Task: estimate the r2SCAN result for HfGeSi₄N₈ [#6] (uniaxial strain ε = +2.25% along [010]).
Answer: calculated bandgap 3.17 eV

Task: estimate the AM05 result for sulfur (S) [#221] (uniaxial strain ε = +1% along [111]) (remark: doubtful: the k-mesh, or the interpolation on it, may be too coarse).
Answer: total energy per atom referenced to zero strain -0.390 meV per atom and uniaxial stress σ (positive in tension) -0.230 GPa

Q: What does SevenNet-l3i5 (machine-learned potential) give for lithium perrhenate (LiReO₄) [#227] (remark: without LO-TO splitting)?
A: The maximum zone-center phonon frequency (no LO-TO splitting) is 979 1/cm.

Q: What does PBE+U give for LaMn₂O₄ [#15]?
A: The largest atomic spin magnetic moment is 4.540 μB.